{"formula": "amorphous InGaZnO4 (cooled at 3 K/ps)", "case": "O atom (neighbours Ga at 1.88 Å (which has 5 O), Zn at 1.96 Å (4 O), Zn at 2.02 Å (4 O), In at 2.23 Å (6 O)), defect-free, quenched sample 1, 1 eV broadening, energy scale calibrated to ZnO's measured peak", "xc": "LAK with a full core hole on r2SCAN geometries", "remark": "not checked against measurements; a learned potential made the glass", "O K-edge XAS peak cross-section (1st of 2 peaks) [Mb]": 1.20, "σ_peak (O K-edge, 2nd of 2 peaks) [Mb]": 0.37}